DFT results

Bi₂CdK₄ [R3̄m] was studied in DFT-r2SCAN, where its volume equals 47 Å³/atom.

Ge₆MoWZr₈ [I4̄2m] was studied in DFT-r2SCAN, where its bulk modulus equals 150 GPa.

Within r2SCAN+rVV10, O substituting for N in Ca2Fe2Ge2N [C2/m] (1 in 4) is found to have a density of states within about 0.4 eV of the Fermi level of 0.513 states/eV per atom, a spin polarisation near the Fermi level of -23.99 %, a net spin moment of the cell of 22.7 μB and a largest spin moment on one atom of 2.771 μB.

Within DFT-HSE06, the (001) face of Au₆RhZr₂ [C2/m] (18.7 Å slab) is found to have a density of states within about 0.2 eV of the Fermi level of 0.345 states/eV per atom.

Within DFT-r2SCAN, the (110) face of AgBaSe₃Y [Cmcm] (8.1 Å slab) is found to have a theoretical band gap of 2.1 eV.

An atomically thin sheet of InS₃Si [C2/m] (2-layer) was studied in rev-vdW-DF2, where its mean electron mass equals 0.56 m_e.

A neutral Hg-on-Cd antisite (next to 2 S and 2 Te) in Cd2Hg2STe3 [Pmm2] (32-atom cell) was studied in r2SCAN0, where its theoretical widest gap near the Fermi level equals 1.401 eV and its theoretical gap between filled and empty levels equals 1.401 eV.

A neutral F vacancy (next to 1 Ca, 8 F, 1 Na and 2 Y) in NaCaYF6 [P3] (27-atom cell) was studied in MGGAC, where its theoretical widest gap near the Fermi level equals 5.819 eV and its theoretical gap between filled and empty levels equals 1.574 eV.